DFT results

Crystal & System & Method & Remark & Ti 2p BE shift vs. the same atom without the defect [eV] & ΔEB^initial(Ti 2p) vs. the same atom without the defect [eV] & Final-state component of the Ti 2p CLS vs. the same atom in the defect-free cell [eV] \\
\hline
TiN(001)–amorphous SiO2–TiN(001) junction with O added at an areal density of 1.7 nm⁻² & Ti atom (bonded to 5 N at 2.05 to 2.19 Å and 1 O at 2.17 Å; bonded to the added O; 4.2 Å into the electrode from the electrode's outer plane) at O on N's site (4.2 Å into the electrode from the electrode's outer plane) in a stack & PBEsol ΔSCF on r2SCAN geometries & atoms' shifts narrowly missed their lab check; one small model of the interface & 0.04 & 0.09 & -0.05 \\